First-principles data

Q: What does DFT (r2SCAN) give for Cs2SrSnGeSe4 (Cm, monoclinic)?
A: The ΔE_mix vs. C2/m Cs2SrSn2Se4 and C2/m Cs2SrGe2Se4 is -3.612 meV atom⁻¹.